HISS gives an atomically thin sheet of orthorhombic In1 Sb1 Te3 in Pnma (4 layers) a computed band-gap energy of 1.05 eV.

DFT (PBEsol) gives monoclinic C1 Si6 Sn1(010) surface in Cm (3.6 Å film) a computed band-gap energy of 0.50 eV.

hybrid DFT (HSE06) predicts that cubic intermetallic TiIrPdCu(110) surface in F-43m (6.4 Å film) has a computed band-gap energy of 0.00 eV.

hybrid DFT (HSE06) gives the (100) surface of MgAg2GeS4 in I-4 (11.3 Å film) a computed band-gap energy of 2.33 eV.